formula, space group, case, method, result
Ge2Si5C, I-4, "(100) surface, 5.3 Å film", PBEsol, electron affinity 4.29 eV
orthorhombic Ge3PdPt5, "Amm2, no. 38", -, PBEsol, volume 15.2 Å³ per atom